According to HSE, GaIrLaSi (Cmcm) has a Debye temperature (elastic) of 215.0 K.
At the DFT-LDA level, ordered Mg0.5Hg0.5S (P3m1) shows a Debye temperature (elastic) of 191.1 K.
According to GGA-PBEsol, Cr2MoTaC2 (Pm) has a Debye temperature (elastic) of 573.2 K.
At the PET-OMat-S (machine-learned potential) level, ordered Ga0.625Al0.375Sb0.75As0.25 (Cm) shows a Debye temperature (elastic) of 271.7 K.
At the HSE level, HfV2C2 (Immm) shows a Debye temperature (elastic) of 627.2 K.
According to GGA-PBEsol, AlLa2Si2 (Immm) has a Debye temperature (elastic) of 352.5 K.
According to r²SCAN, MgSr2Te3 (P-3m1) has a Debye temperature (elastic) of 216.5 K.
According to GGA-PBEsol, Pd3Ag2Sb (Cmmm) (remark: doubtful: it relaxed to a cell whose proportions differ from the given one's by over 8%) has a Debye temperature (elastic) of 246.9 K.